Crystal & Symmetry & System & Method & Remark & Result \\
\hline
alpha-gallium nitride & - & Cl at an interstitial site, charge state +1, free-carrier scattering neglected, defect concentration 1 × 10²⁰ cm⁻³, directionally averaged & r²SCAN + T-matrix and Boltzmann transport & this method missed its lab check on dopants that give free carriers; the defect's scattering is probably a little low & lattice contribution to thermal conductivity at room temperature including boundary scattering with L$_b$ = 20 nm 15.0 W m⁻¹ K⁻¹; lattice contribution to thermal conductivity at room temperature including boundary scattering with L$_b$ = 100 nm 29.4 W m⁻¹ K⁻¹; lattice contribution to thermal conductivity at room temperature including boundary scattering with L$_b$ = 1000 nm 45.1 W m⁻¹ K⁻¹ \\
β-silicon nitride & - & Pb replacing Si, neutral charge state, isotropic average & HSE06 (partly with r²SCAN force constants) + T-matrix and Boltzmann transport & the same calculation in r2SCAN missed its lab check; this method makes the pure crystal's conductivity far too high & lattice thermal conductivity at room temperature for a defect concentration of 1 × 10¹⁷ cm⁻³ 202 W m⁻¹ K⁻¹; phonon heat conductivity for 1 × 10¹⁸ defects per cubic centimetre at room temperature 188 W m⁻¹ K⁻¹; phonon contribution to the thermal conductivity at room temperature with 1 × 10¹⁹ defects per cm³ 135 W m⁻¹ K⁻¹; phononic thermal conductivity at room temperature with 1 × 10²⁰ defects per cubic centimeter 53.9 W m⁻¹ K⁻¹ \\
zincblende silicon carbide & - & Re replacing Si, 1 × 10^20 defects per cm^3, each with charge +1 and 2 unpaired electrons, no phonon scattering by free carriers & r²SCAN + T-matrix and Boltzmann transport & this method missed its lab check on dopants that give free carriers; the defect's scattering is probably a little low; leaves out scattering by the defect's spin or reorientation & lattice contribution to thermal conductivity at room temperature including boundary scattering with L$_b$ = 20 nm 30.2 W m⁻¹ K⁻¹; lattice contribution to thermal conductivity at room temperature including boundary scattering with L$_b$ = 100 nm 65.2 W m⁻¹ K⁻¹; lattice contribution to thermal conductivity at room temperature including boundary scattering with L$_b$ = 1000 nm 98.7 W m⁻¹ K⁻¹ \\
zinc-blende ZnSe & F-43m & vacancy on Se's site, charge +2, no free-carrier scattering, 1e20 defects/cm³ & r²SCAN + T-matrix and Boltzmann transport & this method missed its lab check on dopants that give free carriers; the defect's scattering is probably a little low; a lower structure may have been missed; this charge state may not be the stable one & lattice contribution to thermal conductivity at room temperature including boundary scattering with L$_b$ = 20 nm 2.89 W m⁻¹ K⁻¹; lattice contribution to thermal conductivity at room temperature including boundary scattering with L$_b$ = 100 nm 4.68 W m⁻¹ K⁻¹; lattice contribution to thermal conductivity at room temperature including boundary scattering with L$_b$ = 1000 nm 6.98 W m⁻¹ K⁻¹ \\
wurtzite ZnO & P63mc & interstitial Fe, charge +3, 5 unpaired electrons, no free-carrier scattering, 1e20 defects/cm³, averaged over directions & PBEsol (partly with r²SCAN force constants) + T-matrix and Boltzmann transport & the same calculation in r2SCAN missed its lab check on dopants that give free carriers; the defect's scattering is probably a little low; leaves out scattering by the defect's spin or reorientation & LTC at room temperature with the defect modelled as massless and altering only the interatomic force constants 21.5 W m⁻¹ K⁻¹ \\
corundum (alumina) & - & Cu at an interstitial site, charge state +2, 1 unpaired electron, free-carrier scattering neglected, defect concentration 1×10²⁰ cm⁻³, directionally averaged & HSE06 (partly with r²SCAN force constants) + T-matrix and Boltzmann transport & the same calculation in r2SCAN missed its lab check on dopants that give free carriers; the defect's scattering is probably a little low; leaves out scattering by the defect's spin or reorientation & LTC at room temperature with the defect modelled as massless and altering only the interatomic force constants 27.9 W m⁻¹ K⁻¹ \\
zincblende aluminum antimonide & - & Fe replacing Al, charge state 0, 5 unpaired spins, defect concentration 1e20 cm⁻³ & r²SCAN + T-matrix and Boltzmann transport & this method missed its lab check; leaves out scattering by the defect's spin or reorientation & lattice contribution to thermal conductivity at room temperature including boundary scattering with L$_b$ = 20 nm 5.19 W m⁻¹ K⁻¹; lattice contribution to thermal conductivity at room temperature including boundary scattering with L$_b$ = 100 nm 12.1 W m⁻¹ K⁻¹; lattice contribution to thermal conductivity at room temperature including boundary scattering with L$_b$ = 1000 nm 24.2 W m⁻¹ K⁻¹ \\
indium gallium zinc oxide & R3m & Fe replacing In, ordered cell, q = +1, 4 unpaired spins, no phonon-electron scattering, n$_{def}$ = 1e20 cm⁻³, isotropic average & r²SCAN + T-matrix and Boltzmann transport & this method missed its lab check on dopants that give free carriers; the defect's scattering is probably a little low; leaves out scattering by the defect's spin or reorientation; the change in the bonds probably reaches beyond the atoms calculated; the real, disordered material conducts heat much less well & lattice contribution to thermal conductivity at room temperature including boundary scattering with L$_b$ = 20 nm 5.03 W m⁻¹ K⁻¹; lattice contribution to thermal conductivity at room temperature including boundary scattering with L$_b$ = 100 nm 8.46 W m⁻¹ K⁻¹; lattice contribution to thermal conductivity at room temperature including boundary scattering with L$_b$ = 1000 nm 13.9 W m⁻¹ K⁻¹ \\
c-boron nitride & - & Si at an interstitial site, charge state +2, free-carrier scattering neglected, defect concentration 1 × 10²⁰ cm⁻³ & r²SCAN + T-matrix and Boltzmann transport & this method missed its lab check on dopants that give free carriers; the defect's scattering is probably a little low & LTC at room temperature with the defect modelled as massless and altering only the interatomic force constants 246 W m⁻¹ K⁻¹ \\
zincblende GeSi & F-43m & Pt at an interstitial site, modeled as ordered, uncharged defect & r²SCAN + T-matrix and Boltzmann transport & this method missed its lab check; may not be converged in the phonon mesh; rough, as it's largely extrapolated to long waves; the real, disordered material conducts heat much less well; rough, as an atom is too loosely held to be harmonic & lattice part of the thermal conductivity at room temperature with 1 × 10²¹ defects per cm³ 8.81 W m⁻¹ K⁻¹ \\
wurtzite aluminum nitride & - & Si replacing N, q = +1, S = 2/2, n$_{def}$ = 1×10²⁰ cm⁻³, without phonon–carrier scattering, orientational average & r²SCAN + T-matrix and Boltzmann transport & this method missed its lab check on dopants that give free carriers; leaves out scattering by the defect's spin or reorientation & κ$_L$ (300 K, defect mass perturbation only) 307 W m⁻¹ K⁻¹ \\
diamond (carbon) & - & Te at a substitutional site, charge state +1, 1 unpaired electron, free-carrier scattering neglected & r²SCAN + T-matrix and Boltzmann transport & this method missed its lab check on dopants that give free carriers; leaves out scattering by the defect's spin or reorientation; rough, as it's largely extrapolated to long waves & lattice part of the thermal conductivity at room temperature with 1 × 10²¹ defects per cm³ 83.4 W m⁻¹ K⁻¹ \\